First-principles data

[DD-PBE0 on HSE06 geometries] α-quartz SiO2 (space group P3221), Hf on Si's site next to Zr on Si's site, charge +1, spin 1/2, about C1 symmetry, nucleus: Si with 4 O at 1.60 to 1.62 Å, 3.28 Å from the atom with the most spin (remark: the isotropic part lacks core polarization): isotropic ²⁹Si hyperfine coupling a = 1.31 MHz, axial ²⁹Si hyperfine coupling b (A∥ = a + 2b) = -0.44 MHz
[r2SCAN on HSE06 geometries] 4H-SiC (space group P6₃mc), Sc–O defect pair (Sc_Si–O_C), 4H polytype, charge 0, spin 1/2, on the hexagonal site of C and the quasi-cubic site of Si, about C1 symmetry, nucleus: Si with 4 C at 1.87 to 1.89 Å, 2.93 Å from the atom with the most spin (remark: the isotropic part lacks core polarization): isotropic ²⁹Si hyperfine coupling a = -35.5 MHz, axial ²⁹Si hyperfine coupling b (A∥ = a + 2b) = -3.08 MHz
[HSE06] wurtzite AlN (space group P63mc), Si on Al's site next to Ti on Al's site, charge +1, spin 1/2, about C1 symmetry, nucleus: Si with 4 N at 1.75 to 1.78 Å, part of the defect, 3.19 Å from the atom with the most spin (remark: the isotropic part lacks core polarization): isotropic ²⁹Si hyperfine coupling a = -20.0 MHz, axial ²⁹Si hyperfine coupling b (A∥ = a + 2b) = -1.22 MHz
[HSE06] diamond cubic Si, Au–Al defect pair (Au_Si–Al_Si), charge 0, spin 1, about C3v symmetry, nucleus: Si with 3 Si at 2.34 to 2.36 Å and 1 Au at 2.42 Å, 2.42 Å from the atom with the most spin, mean of 3 alike (remark: the ground state is unsure; the isotropic part lacks core polarization): isotropic ²⁹Si hyperfine coupling a = -34.9 MHz, axial ²⁹Si hyperfine coupling b (A∥ = a + 2b) = -15.0 MHz
[PBEsol on HSE06 geometries] β-Si₃N₄, Si–B defect pair (Si_N–B_Si), charge +1, spin 1/2, on the N site with 3 Si at a mean 1.73 Å, about C1 symmetry, nucleus: Si with 3 N at 1.70 to 1.73 Å and 1 Si at 2.21 Å, 2.21 Å from the atom with the most spin (remark: the isotropic part lacks core polarization): isotropic ²⁹Si hyperfine coupling a = -24.0 MHz, axial ²⁹Si hyperfine coupling b (A∥ = a + 2b) = -3.18 MHz
[r2SCAN on HSE06 geometries] baddeleyite-type HfO₂, Si–Ca defect pair (Si_Hf–Ca_Hf), charge -1, spin 1/2, about C1 symmetry, nucleus: Si with 5 O at 1.67 to 1.84 Å, part of the defect, 1.73 Å from the atom with the most spin (remark: this charge is never the stable one; the isotropic part lacks core polarization): isotropic ²⁹Si hyperfine coupling a = 20.6 MHz, axial ²⁹Si hyperfine coupling b (A∥ = a + 2b) = -0.34 MHz
[r2SCAN on HSE06 geometries] β-Ga2O3 (space group C2/m), Si on Ga's site next to Ti on Ga's site, charge +1, spin 1/2, on the Ga site with 4 O at a mean 1.84 Å and the Ga site with 6 O at a mean 2.00 Å, about Cs symmetry, nucleus: Si with 4 O at 1.64 to 1.65 Å, part of the defect, 3.31 Å from the atom with the most spin (remark: the isotropic part lacks core polarization): isotropic ²⁹Si hyperfine coupling a = -1.47 MHz, axial ²⁹Si hyperfine coupling b (A∥ = a + 2b) = -0.41 MHz
[HSE06] zinc-blende SiGe (space group F-43m), Ta on Si's site, an ordered alloy, charge 0, spin 1/2, about D2d symmetry, nucleus: Si with 4 Ge at 2.39 to 2.40 Å, 7.87 Å from the atom with the most spin, mean of 8 alike (remark: the isotropic part lacks core polarization): isotropic ²⁹Si hyperfine coupling a = -1.48 MHz, axial ²⁹Si hyperfine coupling b (A∥ = a + 2b) = 0.09 MHz
[DD-PBE0 on HSE06 geometries] HfZrO₄ (space group Pc), Si–Sc defect pair (Si_Hf–Sc_Hf), polar orthorhombic phase, Hf and Zr in alternate (001) planes, charge 0, spin 1/2, about C1 symmetry, nucleus: Si with 6 O at 1.76 to 1.88 Å, part of the defect, 1.76 Å from the atom with the most spin (remark: a lower, rearranged state exists; the isotropic part lacks core polarization): isotropic ²⁹Si hyperfine coupling a = 32.4 MHz, axial ²⁹Si hyperfine coupling b (A∥ = a + 2b) = -0.70 MHz
[DD-PBE0 on HSE06 geometries] zircon-type HfSiO₄, substitutional vanadium on the Hf site, charge -2, spin 3/2, about C2v symmetry, nucleus: Si with 4 O at 1.61 to 1.63 Å, 2.73 Å from the atom with the most spin (remark: the isotropic part lacks core polarization): isotropic ²⁹Si hyperfine coupling a = -1.59 MHz, axial ²⁹Si hyperfine coupling b (A∥ = a + 2b) = -0.69 MHz
[PBEsol on HSE06 geometries] zinc-blende GaAs (space group F4̄3m), Si–N defect pair (Si_Ga–N_As), charge 0, spin 1/2, about Cs symmetry, nucleus: Si with 1 N at 1.83 Å and 3 As at 2.45 to 2.46 Å, part of the defect and with the most spin (remark: this charge is never the stable one; probably depends on the cell's size; the isotropic part lacks core polarization): isotropic ²⁹Si hyperfine coupling a = -255 MHz, axial ²⁹Si hyperfine coupling b (A∥ = a + 2b) = -1.68 MHz
[HSE06] θ-Al2O3 (space group C2/m), Si on Al's site next to a vacancy of O, charge 0, spin 1/2, on the Al site with 4 O at a mean 1.77 Å and the O site with 3 Al at a mean 1.79 Å, about C1 symmetry, nucleus: Si with 3 O at 1.70 to 1.75 Å and 1 Al at 2.45 Å, part of the defect, 3.27 Å from the atom with the most spin (remark: the isotropic part lacks core polarization): isotropic ²⁹Si hyperfine coupling a = -396 MHz, axial ²⁹Si hyperfine coupling b (A∥ = a + 2b) = -22.5 MHz